Task: estimate the r2SCAN+D3(BJ) result for 1T-TiSe2 (P-3m1) (+3.6% uniaxial strain along [11-20], other dimensions held).
Answer: DOS within ~0.2 eV of E$_{F}$ 0.210 states/eV per atom, mean Fermi speed 2.776 10⁵ m/s, E$_{strained}$ − E$_{unstrained}$ 10.10 meV atom⁻¹ and uniaxial tensile stress (negative in compression) 3.952 GPa

Task: estimate the PBEsol result for trigonal CaInAlGe$_{2}$ (P3m1) (on the lattice of SrInAlGe2).
Answer: lowest zone-center optical phonon frequency (negative if imaginary) 60.43 cm^-1